According to PET-OMat-S (machine-learned potential), Ni3Cd4 in I4/mmm, No. 139 has a bulk modulus B of 91 GPa.